First-principles data

Crystal  Case  Functional  Remark  Result
hydroxylated α-Al<sub>2</sub>O<sub>3</sub>(0001) (15.3 bridging OH/nm²)  band of the skeletal bend at CH bonded to two C (mixed with the C-C stretch of CH bonded to two C; skeletal bend at C bonded to two C and Si; the 2nd highest in wavenumber of 4 such; one mode per cell) at the reacting site after the step O-H* + SiPh(OMe)3 → O-SiPh(OMe)2* + MeOH, cell area 1.4 nm²  DFT-PBEsol  not checked against measurements; the product may have lower forms  infrared intensity (per cell, field normal to the surface) 1.8 km/mol
Ru(0001)-(2×2)-O (hcp hollow, 1/4 ML)  band of the symmetric Ru-C stretch of CH bonded to two C and Ru (one mode per cell) at the reacting site after the step RuCp2 → Ru(C5H5)* + C5H5*, cell area 1.0 nm²  rev-vdW-DF2  not checked against measurements; another conformer than in r2SCAN+rVV10; the product may have lower forms  infrared intensity (per cell, field normal to the surface) 1.9 km/mol
α-cristobalite SiO2(101) with 4.9 single silanols per nm²  band of the C-H stretch of CH2 bonded to C and N (the 2nd highest in wavenumber of 3 such; one mode per cell) at the reacting site after the step O-H* + SiMe3(NC4H8) → O-SiMe2(NC4H8)* + CH4, 1.6 nm² cell  rev-vdW-DF2  not checked against measurements; the product may have lower forms  infrared intensity (per cell, field normal to the surface) 0.2 km/mol
AlN(10-10), with one NH2 on each top Al and one H on each top N  band of the N-H stretch of weakly hydrogen-bonded NH bonded to Al and Hf (one mode per cell) at the reacting site after the step N-H* + Hf(NEtMe)4 → N-Hf(NEtMe)3* + HNEtMe, 0.9 nm² cell  DFT-PBEsol  not checked against measurements; the product may have lower forms; rough, from few k-points  infrared intensity (per cell, summed over both in-plane directions) 12 km/mol
clean (110) surface of molybdenum  band of the C-H stretch of CH3 bonded to C (the lower in wavenumber of 2 such; one mode per cell) at the reacting site before the step Et* + H* → C2H6 (earlier: C2H6 dissociates at a bond to H), cell area 1.1 nm²  rev-vdW-DF2  not checked against measurements  infrared intensity (per cell, field normal to the surface) 7.6 km/mol
uncovered GaN(10-10)  band of the skeletal bend at N bonded to two C and two Ga (mixed with the skeletal bend at Ga bonded to four N; rock of CH3 bonded to N; the higher in wavenumber of 2 such; one mode per cell) at the reacting site after the step Hf(NMe2)4 → Hf(NMe2)3* + NMe2*, cell area 1.0 nm²  r2SCAN+rVV10  not checked against measurements; the product may have lower forms  infrared intensity (per cell, field normal to the surface) 0.5 km/mol
Ge(100)-p(2×2) (clean, buckled dimers)  band of the antisymmetric deformation of CH3 bonded to N (mixed with the umbrella of CH3 bonded to N; 16 modes per cell) at the reacting site after the step Hf(NMe2)4 → Hf(NMe2)3* + NMe2*, cell area 1.3 nm²  rev-vdW-DF2  not checked against measurements; the product may have lower forms  infrared intensity (per cell, field normal to the surface) 20 km/mol
otherwise H-terminated Si(001)-2×1  band of the antisymmetric Si-H stretch of SiH3 bonded to Ge (2 modes per cell) at the reacting site after the step SiH3CH3(g) → SiH3* + CH3* (at neighbouring atoms of two dimers in one row (bare Ge and bare Ge)), cell area 2.4 nm²  r2SCAN+rVV10  not checked against measurements; the product may have lower forms  infrared intensity (per cell, field normal to the surface) 7.0 km/mol
uncovered TiN(100)  band of the Hf-Cl stretch of Cl bonded to Hf and Ti (2 modes per cell) at the reacting site after the step HfCl4 → HfCl3* + Cl*, cell area 1.2 nm²  r2SCAN+rVV10  not checked against measurements; the product may have lower forms; less sure, as it couples to atoms that were held  infrared intensity (per cell, field normal to the surface) 26 km/mol
a-HfO<sub>2</sub> (6.7 OH/nm²)  band of the bend of OH bonded to two Hf (the 2nd highest in wavenumber of 5 such; one mode per cell) at the reacting site before the step O-HfCl3* + H2O → O-HfCl2(OH)* + HCl (earlier: HfCl4 binds at O-H and loses Cl as HCl), cell area 1.2 nm²  rev-vdW-DF2  not checked against measurements; one small patch, and a learned potential made the glass  infrared intensity (per cell, field normal to the surface) 0.2 km/mol
hydroxylated m-ZrO<sub>2</sub>(-111) with 4.5 bridging OH/nm²  band of the bend of OH bonded to Hf and two Zr (the lower in wavenumber of 2 such; one mode per cell) at the reacting site before the step O-H* + O-HfCl3* → (O)2HfCl2* + HCl (earlier: HfCl4 binds at O-H and loses Cl as HCl), cell area 1.3 nm²  r2SCAN+rVV10  not checked against measurements  infrared intensity (per cell, field normal to the surface) 9.1 km/mol
(0001) surface of β-Si<sub>3</sub>N<sub>4</sub> bearing 6.0 NH<sub>2</sub> and 6.0 NH per square nanometer  band of the umbrella of CH3 bonded to O (2 modes per cell) at the reacting site after the step N-H* + SiPh(OMe)3 → N-SiPh(OMe)2* + MeOH, cell area 1.5 nm²  DFT-PBEsol  not checked against measurements; the product may have lower forms; rough, from few k-points  infrared intensity (per cell, summed over both in-plane directions) 8.1 km/mol
clean (111) surface of rhodium  band of the symmetric Ti-Cl stretch of Cl bonded to Rh and Ti (mixed with the Rh-Cl stretch of Cl bonded to Rh and Ti; one mode per cell) at the reacting site after the step TiCl4 → TiCl3* + Cl*, cell area 1.0 nm²  DFT-PBEsol  not checked against measurements; the product may have lower forms  infrared intensity (per cell, field normal to the surface) 12 km/mol
Si<sub>0.5</sub>Ge<sub>0.5</sub>(100) in which the dimer Si carries OH and the dimer Ge carries H, alternating sides along the row  band of the bend of GeH bonded to three Si (mixed with the bend of GeH bonded to two Ge and Si; 2 modes per cell), cell area 1.2 nm²  rev-vdW-DF2  not checked against measurements; one random arrangement of the alloy  infrared intensity (per cell, field normal to the surface) 1.6 km/mol
uncovered GaAs(110)  band of the symmetric Si-C stretch of CH3 bonded to Si (one mode per cell) at the reacting site after the step SiMe3(NMe2) → SiMe3* + NMe2*, cell area 1.4 nm²  rev-vdW-DF2  not checked against measurements; the product may have lower forms  infrared intensity (per cell, field normal to the surface) 4.0 km/mol
a-InGaZnO<sub>4</sub> (6.9 OH/nm²)  band of the wag of SiH2 bonded to N and O (one mode per cell) at the reacting site before the step O-H* + O-SiH2(NHtBu)* → (O)2SiH2* + tBuNH2 (earlier: SiH2(NHtBu)2 binds at O-H and loses NHtBu as tBuNH2), cell area 1.2 nm²  DFT-PBEsol  not checked against measurements; one small patch, and a learned potential made the glass; rough, from few k-points  infrared intensity (per cell, summed over both in-plane directions) 410 km/mol